DFT results

monoclinic I5LiSn2 (C2) | optB88-vdW | harmonic mean of the directional hole effective masses 0.433 m₀ | G_Hill 7.06 GPa | VRH Young's modulus 18.02 GPa | Voigt-Reuss-Hill Poisson ratio ν_VRH 0.276 | longitudinal wave speed c_L in a polycrystal 2.257 km s⁻¹
monoclinic AsBa4Cl2Rh (P2/m) | DFT-PBEsol | harmonic mean of the directional hole effective masses 1.047 m₀ | G_Hill 16.44 GPa | VRH Young's modulus 41.99 GPa | highest Γ-point phonon frequency of the simulation cell 156.8 cm^-1 | Voigt-Reuss-Hill Poisson ratio ν_VRH 0.277 | longitudinal wave speed c_L in a polycrystal 3.280 km s⁻¹
triclinic Au2HPS4 (P1) | TASK | harmonic mean of the directional hole effective masses 1.050 m₀
monoclinic CdCl6Mg3Zn2 (C2/m) | DFT-r2SCAN (remark: doubtful: it relaxed to a cell whose proportions differ from the given one's by over 8%) | harmonic mean of the directional hole effective masses 0.364 m₀ | ΔE_mix vs. R-3m MgCdCl2 and R-3m MgZnCl2 -10.16 meV per atom
trigonal strontium metaphosphate (P-31m) | DFT-r2SCAN (remark: doubtful) | harmonic mean of the directional hole effective masses 5.593 m₀
monoclinic Br2CaCl4Pb2 (Cm) | rVV10 (remark: doubtful) | harmonic mean of the directional hole effective masses 1.645 m₀
tetragonal AgAl3As2Se2 (P-4m2) | r²SCAN+D3(BJ)-ATM | harmonic mean of the directional hole effective masses 0.419 m₀
Sr2CdB2O6 (C2/m) | SCAN (remark: doubtful) | harmonic mean of the directional hole effective masses 1.641 m₀
rhombohedral BaO3Sb (R-3) | DFT-PBEsol (remark: doubtful) | harmonic mean of the directional hole effective masses 0.642 m₀
trigonal Cd2MgSeTe2 (P3m1) | EV93 | harmonic mean of the directional hole effective masses 0.336 m₀
NaLiSe (P42/mmc) | TPSS | harmonic mean of the directional hole effective masses 0.725 m₀
rhombohedral AlPSZn (R3m) | DFT-r2SCAN | harmonic mean of the directional hole effective masses 0.389 m₀
Sc2MgO4 (R3m) | vdW-DF-cx+U | harmonic mean of the directional hole effective masses 1.023 m₀
NaScRuH6 (F-43m) | DFT-PBEsol | harmonic mean of the directional hole effective masses 5.338 m₀ | G_Hill 52.03 GPa | VRH Young's modulus 127.6 GPa | C11 151.7 GPa | C12 40.72 GPa
Y2GaAlN4 (I-4), on the lattice of In2GaAlN4 | SCAN (remark: doubtful) | harmonic mean of the directional hole effective masses 1.820 m₀
tetragonal BiGaO2S (P4mm) | DFT-PBEsol | harmonic mean of the directional hole effective masses 0.688 m₀ | G_Hill 44.61 GPa | VRH Young's modulus 117.4 GPa | C11 181.2 GPa | C12 120.4 GPa
rhombohedral InS3Y (R3c) | DFT-r2SCAN (remark: doubtful) | harmonic mean of the directional hole effective masses 1.216 m₀
rhombohedral Be2Cd2HgSe5 (R3m) | DFT-PBEsol (remark: doubtful: the gap is so narrow that the bands may be inverted) | harmonic mean of the directional hole effective masses 0.132 m₀
rhombohedral Al2LiNaO4 (R-3m), superlattice period 1 + 1 | DFT-PBEsol | harmonic mean of the directional hole effective masses 2.071 m₀ | G_Hill 103.3 GPa | VRH Young's modulus 250.5 GPa | C11 366.0 GPa | C12 92.91 GPa | C13 38.36 GPa
orthorhombic AlCuO4Si (Imma) | PBEsol+D3(BJ) (remark: doubtful: the gap is so narrow that the bands may be inverted) | harmonic mean of the directional hole effective masses 1.988 m₀
trigonal AsCaMg2P (P3m1) | DFT-PBEsol | harmonic mean of the directional hole effective masses 0.291 m₀ | G_Hill 40.55 GPa | VRH Young's modulus 98.23 GPa | C11 114.2 GPa | C12 38.38 GPa
monoclinic H3Nb2S6Ta (Cm) | rVV10 | harmonic mean of the directional hole effective masses 1.048 m₀ | G_Hill 34.07 GPa | VRH Young's modulus 85.62 GPa | Voigt-Reuss-Hill Poisson ratio ν_VRH 0.257
SnBr2I2 (C2/c) | MGGAC | harmonic mean of the directional hole effective masses 2.171 m₀
triclinic GaSSe2TeYZn (P1) | DFT-PBEsol | harmonic mean of the directional hole effective masses 0.424 m₀ | G_Hill 19.68 GPa | VRH Young's modulus 50.40 GPa | Voigt-Reuss-Hill Poisson ratio ν_VRH 0.281 | longitudinal wave speed c_L in a polycrystal 3.614 km s⁻¹